LDA gives Ca4AlSn3 [I4/mcm] an electronic density of states near the Fermi level (within about 0.4 eV) of 0.293 states/eV per atom.
HSE06+D3 gives La<sub>2</sub>Bi<sub>2</sub>O<sub>4</sub>IBr<sub>3</sub> [#107] a density of 6.698 g/cm^3, a mean nearest-neighbour distance of 2.650 Å, an a-axis lattice constant of 5.654 Å, a lattice constant c of 17.47 Å, an average distance d<sub>avg</sub> from I to the 17 nearest atoms of 3.812 Å and an average distance d<sub>avg</sub> from Br to the 17 nearest atoms of 3.725 Å.